DFT results

In2AlN3 (P3m1), S substituting for N (site 2 of 6), 1 in 18; GGA-PBEsol (remark: doubtful); substitutional energy: 0.55 eV
In3Ga2AlSb6 (P-4m2), B substituting for Ga, 1 in 4; r²SCAN+SOC (remark: doubtful: it includes the strain energy of another functional's geometry); substitutional energy: 2.15 eV
Nb₁₄MoRh (P4/mmm), substitutional Zr on the Nb site (site 1 of 5), 1 in 28; GGA-PBEsol; substitutional energy: 0.38 eV
BaSrS₂O₈ (P3̄m1), substitutional Cl on the O site (1-fold site), 1 in 24; r²SCAN+D4; substitutional energy: 2.67 eV
γ2-Mn5Al8 (R3m), Ag substituting for Mn (next to 6 Al and 6 Mn), 1 in 10; GGA-PBEsol (remark: doubtful); substitutional energy: 1.32 eV
hcp Ru (P63/mmc), As substituting for Ru, 1 in 36; optPBE-vdW (remark: doubtful: it includes the strain energy of another functional's geometry); substitutional energy: 0.97 eV
YPd₆Sb₄ (P6̄m2), substitutional P on the Sb site (6-fold site), 1 in 12; GGA-PBEsol; substitutional energy: -0.30 eV
rhombohedral Bi₂Se₃ (R3̄m), substitutional Y on the Bi site, 1 in 14; mBEEF (remark: doubtful: it includes the strain energy of another functional's geometry); substitutional energy: -4.48 eV